First-principles data

- intermetallic Ir₂NiSn (space group P4/mmm): HSE06 lowest zone-center optical phonon frequency (negative if imaginary) 98.21 cm⁻¹
- MnCu₂GeS₄ (space group I4̄2m): PET-OMat-S (machine-learned potential) lowest zone-center optical phonon frequency (negative if imaginary) 75.83 cm⁻¹
- barium scandium bismuth oxide Ba₇ScBi₂O₂ (space group I4/mmm): MACE-MPA-0 (machine-learned potential) lowest zone-center optical phonon frequency (negative if imaginary) -30.82 cm⁻¹
- intermetallic VNi₂Al (space group P4/mmm), ε_biax = -2% in the (001) plane: r2SCAN lowest zone-center optical phonon frequency (negative if imaginary) 165.4 cm⁻¹
- intermetallic Mn₄Pd₄Ni (space group I4/mmm): MACE-MPA-0 (machine-learned potential) lowest zone-center optical phonon frequency (negative if imaginary) 88.90 cm⁻¹
- lutetium scandium gallium nitride Lu₂Sc₃Ga₂N₇ (space group I4mm): MACE-MPA-0 (machine-learned potential) lowest zone-center optical phonon frequency (negative if imaginary) -175.9 cm⁻¹
- HgNaN₃O₆ (space group R3): MACE-MPA-0 (machine-learned potential) lowest zone-center optical phonon frequency (negative if imaginary) 44.97 cm⁻¹
- Hg4SeSTe2 (space group I-4): SevenNet-l3i5 (machine-learned potential) lowest zone-center optical phonon frequency (negative if imaginary) 13.29 cm⁻¹